DFT (r2SCAN) predicts that CuMgZnAlS4 (I-4) has a one-third of the trace of the high-frequency dielectric tensor of 5.200, a static refractive index n(0) averaged over directions of 2.280 and an extraordinary minus ordinary refractive index of -0.027.
BLYP predicts that Li6PO5Br (F-43m) (on the lattice of Li6PO5Cl) has a one-third of the trace of the high-frequency dielectric tensor of 2.799, a static refractive index n(0) averaged over directions of 1.673 and an extraordinary minus ordinary refractive index of 0.000.
DFT (r2SCAN) gives BeCd$_{4}$Se$_{3}$Te$_{2}$ (Imm2, #44) (remark: doubtful) a one-third of the trace of the high-frequency dielectric tensor of 6.883 and a static refractive index n(0) averaged over directions of 2.624.
r²SCAN+D3(BJ)-ATM predicts that Si$_{3}$GeO$_{8}$ (P1, #1) has a one-third of the trace of the high-frequency dielectric tensor of 2.246 and a static refractive index n(0) averaged over directions of 1.498.
EV93 gives Cs$_{6}$AgAuO$_{2}$ (P$\bar{6}$m2, #187) a one-third of the trace of the high-frequency dielectric tensor of 4.468 and a static refractive index n(0) averaged over directions of 2.114.
r²SCAN+D3(BJ) gives KAgNaIrH$_{6}$ (F$\bar{4}$3m, #216) a one-third of the trace of the high-frequency dielectric tensor of 4.309, a static refractive index n(0) averaged over directions of 2.076 and an extraordinary minus ordinary refractive index of 0.000.
DFT (r2SCAN) gives RbTaSI$_{3}$Cl (P1, #1) a one-third of the trace of the high-frequency dielectric tensor of 4.293 and a static refractive index n(0) averaged over directions of 2.072.
EV93 gives Mg$_{2}$AgInSe$_{4}$ (I$\bar{4}$2m, #121) ((100) biaxial strain, ε = -1.5%) a one-third of the trace of the high-frequency dielectric tensor of 5.499 and a static refractive index n(0) averaged over directions of 2.345.
r²SCAN+D3(BJ)-ATM predicts that AgInC$_{4}$N$_{4}$ (P$\bar{4}$3m, #215) has a one-third of the trace of the high-frequency dielectric tensor of 2.191, a static refractive index n(0) averaged over directions of 1.480 and an extraordinary minus ordinary refractive index of 0.000.
DFT-PBEsol predicts that Rb$_{3}$KH$_{4}$ (Cmmm, #65) has a one-third of the trace of the high-frequency dielectric tensor of 2.936 and a static refractive index n(0) averaged over directions of 1.713.
DFT (r2SCAN) gives Sr$_{2}$ZrPdO$_{6}$ (Fm$\bar{3}$m, #225) a one-third of the trace of the high-frequency dielectric tensor of 5.793, a static refractive index n(0) averaged over directions of 2.407 and an extraordinary minus ordinary refractive index of 0.000.
DFT-PBEsol gives BaCa$_{2}$Bi$_{2}$ (P$\bar{3}$m1, #164) (remark: doubtful) a one-third of the trace of the high-frequency dielectric tensor of 9.340 and a static refractive index n(0) averaged over directions of 3.056.
DFT-PBEsol predicts that AgAuZnCl$_{4}$ (I$\bar{4}$, #82) has a one-third of the trace of the high-frequency dielectric tensor of 3.914 and a static refractive index n(0) averaged over directions of 1.978.
AM05 gives SiGe (P2$_{1}$, #4) (remark: doubtful) a one-third of the trace of the high-frequency dielectric tensor of 27.19 and a static refractive index n(0) averaged over directions of 5.214.
DFT (r2SCAN) gives Ca$_{4}$BiSe$_{2}$I (I4/mmm, #139) (fixed Ca$_{4}$BiTe$_{2}$I cell) a one-third of the trace of the high-frequency dielectric tensor of 5.985 and a static refractive index n(0) averaged over directions of 2.446.
r²SCAN+D3(BJ) predicts that MgAu$_{2}$S$_{4}$ (I4$_{1}$/a, #88) (remark: doubtful) has a one-third of the trace of the high-frequency dielectric tensor of 10.96 and a static refractive index n(0) averaged over directions of 3.310.
DFT-PBEsol gives BaHfV$_{2}$O$_{8}$ (P$\bar{3}$m1, #164) ((10$\bar{1}$0) biaxial strain, ε = -1%) a one-third of the trace of the high-frequency dielectric tensor of 3.955 and a static refractive index n(0) averaged over directions of 1.989.
DFT-PBEsol predicts that RbNaPtC2 (P3m1) (remark: doubtful) has a one-third of the trace of the high-frequency dielectric tensor of 14.63 and a static refractive index n(0) averaged over directions of 3.825.
DFT (r2SCAN) predicts that Na2InI3 (Immm) has a one-third of the trace of the high-frequency dielectric tensor of 4.295 and a static refractive index n(0) averaged over directions of 2.072.
DFT (LDA) gives Mg$_{3}$GeSe$_{4}$ (I$\bar{4}$2m, #121) (fixed Mg$_{3}$SnSe$_{4}$ cell) a one-third of the trace of the high-frequency dielectric tensor of 6.133, a static refractive index n(0) averaged over directions of 2.476 and an extraordinary minus ordinary refractive index of -0.075.
DFT-PBEsol predicts that Zn$_{2}$Si$_{2}$PSb$_{3}$ (C2, #5) (remark: doubtful) has a one-third of the trace of the high-frequency dielectric tensor of 15.89 and a static refractive index n(0) averaged over directions of 3.986.
r²SCAN+D3(BJ) gives GaBP$_{2}$ (Cm, #8) a one-third of the trace of the high-frequency dielectric tensor of 9.717 and a static refractive index n(0) averaged over directions of 3.117.
DFT-PBEsol gives LiBrF$_{2}$ (R$\bar{3}$m, #166) (remark: doubtful) a one-third of the trace of the high-frequency dielectric tensor of 2.804 and a static refractive index n(0) averaged over directions of 1.675.
DFT (LDA) predicts that Na$_{2}$PdH$_{6}$ (Fm$\bar{3}$m, #225) has a one-third of the trace of the high-frequency dielectric tensor of 3.651, a static refractive index n(0) averaged over directions of 1.911 and an extraordinary minus ordinary refractive index of 0.000.